Simulation summary

Compound  System  Theory  Remark  Result
isolated F⁰–Au⁰ atom pair  classical trajectories on the repulsive branch of the lowest potential curve found, at the stated c.m. energy  scalar-relativistic r²SCAN  not checked against measurements  MTCS at 100 eV 3.20 Å²; MTCS at 300 eV 1.98 Å²; MTCS at 1000 eV 1.04 Å²; MTCS at 3000 eV 0.511 Å²
isolated O⁰–La⁰ atom pair  classical trajectories on the repulsive branch of the lowest potential curve found, at the stated c.m. energy  scalar-relativistic ωB97M-V  not checked against measurements; the basis may hold a barely bound electron too tightly  MTCS at 3000 eV 0.430 Å²
an isolated pair of neutral P and Ir atoms  lowest electronic state found, classical scattering by the repulsive part of the potential, by centre-of-mass energy  scalar-relativistic ωB97M-V  not checked against measurements  MTCS at 100 eV 3.91 Å²; MTCS at 300 eV 2.50 Å²; MTCS at 1000 eV 1.33 Å²; MTCS at 3000 eV 0.681 Å²
an isolated pair of neutral Pd and I atoms  lowest electronic state found, classical scattering by the repulsive part of the potential, by centre-of-mass energy  scalar-relativistic PBE0  not checked against measurements  MTCS at 100 eV 5.34 Å²; MTCS at 300 eV 3.54 Å²; MTCS at 1000 eV 2.00 Å²; MTCS at 3000 eV 1.09 Å²
isolated V⁰–Lu⁰ atom pair  classical trajectories on the repulsive branch of the lowest potential curve found, at the stated c.m. energy  scalar-relativistic MP2  not checked against measurements; less sure, as one determinant describes the pair poorly; far from CCSD(T), as second order isn't enough  MTCS at 100 eV 3.81 Å²; MTCS at 300 eV 2.49 Å²; MTCS at 1000 eV 1.45 Å²; MTCS at 3000 eV 0.783 Å²
isolated Na⁰–S⁰ atom pair  classical trajectories on the repulsive branch of the lowest potential curve found, at the stated c.m. energy  scalar-relativistic PBE0  not checked against measurements  MTCS at 100 eV 2.45 Å²; MTCS at 300 eV 1.36 Å²; MTCS at 1000 eV 0.621 Å²; MTCS at 3000 eV 0.245 Å²
isolated Zn⁰–Bi⁰ atom pair  classical trajectories on the repulsive branch of the lowest potential curve found, at the stated c.m. energy  scalar-relativistic MP2  not checked against measurements  MTCS at 100 eV 4.80 Å²; MTCS at 300 eV 3.14 Å²
isolated Se⁰–Rb⁰ atom pair  classical trajectories on the repulsive branch of the lowest potential curve found, at the stated c.m. energy  scalar-relativistic Hartree-Fock  not checked against measurements  MTCS at 100 eV 4.77 Å²; MTCS at 300 eV 2.83 Å²; MTCS at 1000 eV 1.48 Å²; MTCS at 3000 eV 0.775 Å²
isolated Te⁰–Hf⁰ atom pair  classical trajectories on the repulsive branch of the lowest potential curve found, at the stated c.m. energy  scalar-relativistic Hartree-Fock  not checked against measurements  MTCS at 100 eV 5.87 Å²; MTCS at 300 eV 3.70 Å²; MTCS at 1000 eV 2.08 Å²; MTCS at 3000 eV 1.17 Å²
an isolated pair of neutral B and Pb atoms  lowest electronic state found, classical scattering by the repulsive part of the potential, by centre-of-mass energy  scalar-relativistic PBE0  not checked against measurements  MTCS at 100 eV 2.88 Å²; MTCS at 300 eV 1.66 Å²; MTCS at 1000 eV 0.800 Å²; MTCS at 3000 eV 0.360 Å²
isolated Na⁰–Ba⁰ atom pair  classical trajectories on the repulsive branch of the lowest potential curve found, at the stated c.m. energy  scalar-relativistic r²SCAN  not checked against measurements  MTCS at 100 eV 3.98 Å²; MTCS at 300 eV 2.25 Å²; MTCS at 1000 eV 1.13 Å²; MTCS at 3000 eV 0.528 Å²
isolated Ne⁰–Hg⁰ atom pair  classical trajectories on the repulsive branch of the lowest potential curve found, at the stated c.m. energy  scalar-relativistic r²SCAN  not checked against measurements  MTCS at 100 eV 3.72 Å²; MTCS at 300 eV 2.21 Å²; MTCS at 1000 eV 1.13 Å²; MTCS at 3000 eV 0.558 Å²
isolated Rh⁰–W⁰ atom pair  classical trajectories on the repulsive branch of the lowest potential curve found, at the stated c.m. energy  scalar-relativistic MP2  not checked against measurements; less sure, as one determinant describes the pair poorly; far from CCSD(T), as second order isn't enough  MTCS at 300 eV 3.23 Å²; MTCS at 1000 eV 1.95 Å²; MTCS at 3000 eV 1.10 Å²
an isolated pair of neutral Ta and Tl atoms  lowest electronic state found, classical scattering by the repulsive part of the potential, by centre-of-mass energy  scalar-relativistic MP2  not checked against measurements  MTCS at 100 eV 5.83 Å²; MTCS at 300 eV 3.81 Å²
isolated K⁰–I⁰ atom pair  classical trajectories on the repulsive branch of the lowest potential curve found, at the stated c.m. energy  scalar-relativistic ωB97M-V  not checked against measurements  MTCS at 100 eV 5.13 Å²; MTCS at 300 eV 2.97 Å²; MTCS at 1000 eV 1.46 Å²; MTCS at 3000 eV 0.712 Å²
isolated Br⁰–Mo⁰ atom pair  classical trajectories on the repulsive branch of the lowest potential curve found, at the stated c.m. energy  scalar-relativistic CCSD(T)  not checked against measurements  MTCS at 100 eV 4.73 Å²; MTCS at 300 eV 2.97 Å²; MTCS at 1000 eV 1.57 Å²; MTCS at 3000 eV 0.829 Å²
isolated O⁰–Re⁰ atom pair  classical trajectories on the repulsive branch of the lowest potential curve found, at the stated c.m. energy  scalar-relativistic PBE0  not checked against measurements  MTCS at 100 eV 2.71 Å²; MTCS at 300 eV 1.73 Å²; MTCS at 1000 eV 0.923 Å²; MTCS at 3000 eV 0.450 Å²
an isolated pair of neutral Be and Co atoms  lowest electronic state found, classical scattering by the repulsive part of the potential, by centre-of-mass energy  scalar-relativistic PBE0  not checked against measurements  MTCS at 100 eV 1.60 Å²; MTCS at 300 eV 0.874 Å²; MTCS at 1000 eV 0.369 Å²; MTCS at 3000 eV 0.147 Å²
an isolated pair of neutral Ni and Rh atoms  lowest electronic state found, classical scattering by the repulsive part of the potential, by centre-of-mass energy  scalar-relativistic MP2  not checked against measurements; less sure, as one determinant describes the pair poorly; far from CCSD(T), as second order isn't enough  MTCS at 100 eV 3.80 Å²; MTCS at 300 eV 2.45 Å²; MTCS at 1000 eV 1.39 Å²; MTCS at 3000 eV 0.761 Å²
isolated Kr⁰–Te⁰ atom pair  classical trajectories on the repulsive branch of the lowest potential curve found, at the stated c.m. energy  scalar-relativistic CCSD(T)  not checked against measurements  MTCS at 100 eV 5.48 Å²; MTCS at 300 eV 3.35 Å²; MTCS at 1000 eV 1.83 Å²; MTCS at 3000 eV 0.956 Å²
isolated Ne⁰–Ni⁰ atom pair  classical trajectories on the repulsive branch of the lowest potential curve found, at the stated c.m. energy  scalar-relativistic PBE0  not checked against measurements  MTCS at 100 eV 2.50 Å²; MTCS at 300 eV 1.42 Å²; MTCS at 1000 eV 0.678 Å²; MTCS at 3000 eV 0.315 Å²
an isolated pair of neutral Ne and Zn atoms  lowest electronic state found, classical scattering by the repulsive part of the potential, by centre-of-mass energy  scalar-relativistic MP2  not checked against measurements  MTCS at 100 eV 2.67 Å²; MTCS at 300 eV 1.55 Å²; MTCS at 1000 eV 0.722 Å²; MTCS at 3000 eV 0.331 Å²
isolated Ba⁰–Pt⁰ atom pair  classical trajectories on the repulsive branch of the lowest potential curve found, at the stated c.m. energy  scalar-relativistic ωB97M-V  not checked against measurements  MTCS at 100 eV 5.62 Å²; MTCS at 300 eV 3.82 Å²; MTCS at 1000 eV 2.27 Å²; MTCS at 3000 eV 1.28 Å²
isolated Si⁰–I⁰ atom pair  classical trajectories on the repulsive branch of the lowest potential curve found, at the stated c.m. energy  scalar-relativistic MP2  not checked against measurements  MTCS at 100 eV 4.39 Å²; MTCS at 300 eV 2.53 Å²; MTCS at 1000 eV 1.28 Å²
isolated Sr⁰–Tl⁰ atom pair  classical trajectories on the repulsive branch of the lowest potential curve found, at the stated c.m. energy  scalar-relativistic Hartree-Fock  not checked against measurements  MTCS at 100 eV 5.73 Å²; MTCS at 300 eV 3.57 Å²; MTCS at 1000 eV 2.03 Å²; MTCS at 3000 eV 1.11 Å²
isolated B⁰–Pd⁰ atom pair  classical trajectories on the repulsive branch of the lowest potential curve found, at the stated c.m. energy  scalar-relativistic MP2  not checked against measurements; less sure, as one determinant describes the pair poorly  MTCS at 100 eV 2.28 Å²; MTCS at 300 eV 1.37 Å²; MTCS at 1000 eV 0.631 Å²; MTCS at 3000 eV 0.273 Å²
isolated Pd⁰–Lu⁰ atom pair  classical trajectories on the repulsive branch of the lowest potential curve found, at the stated c.m. energy  scalar-relativistic Hartree-Fock  not checked against measurements  MTCS at 100 eV 4.83 Å²; MTCS at 300 eV 3.21 Å²; MTCS at 1000 eV 1.91 Å²; MTCS at 3000 eV 1.08 Å²
isolated Ni⁰–Pd⁰ atom pair  classical trajectories on the repulsive branch of the lowest potential curve found, at the stated c.m. energy  scalar-relativistic ωB97M-V  not checked against measurements  MTCS at 100 eV 3.99 Å²; MTCS at 300 eV 2.52 Å²; MTCS at 1000 eV 1.40 Å²; MTCS at 3000 eV 0.769 Å²
isolated F⁰–Kr⁰ atom pair  classical trajectories on the repulsive branch of the lowest potential curve found, at the stated c.m. energy  scalar-relativistic LDA  not checked against measurements  MTCS at 100 eV 2.68 Å²; MTCS at 300 eV 1.63 Å²; MTCS at 1000 eV 0.790 Å²; MTCS at 3000 eV 0.354 Å²
isolated C⁰–F⁰ atom pair  classical trajectories on the repulsive branch of the lowest potential curve found, at the stated c.m. energy  scalar-relativistic LDA  not checked against measurements  MTCS at 100 eV 1.16 Å²; MTCS at 300 eV 0.655 Å²; MTCS at 1000 eV 0.256 Å²; MTCS at 3000 eV 0.0850 Å²
isolated Ru⁰–Hg⁰ atom pair  classical trajectories on the repulsive branch of the lowest potential curve found, at the stated c.m. energy  scalar-relativistic ωB97M-V  not checked against measurements  MTCS at 100 eV 5.49 Å²; MTCS at 300 eV 3.54 Å²; MTCS at 1000 eV 2.07 Å²; MTCS at 3000 eV 1.17 Å²
an isolated pair of neutral Mn and Pb atoms  lowest electronic state found, classical scattering by the repulsive part of the potential, by centre-of-mass energy  scalar-relativistic Hartree-Fock  not checked against measurements  MTCS at 100 eV 5.08 Å²; MTCS at 300 eV 3.09 Å²; MTCS at 1000 eV 1.66 Å²; MTCS at 3000 eV 0.908 Å²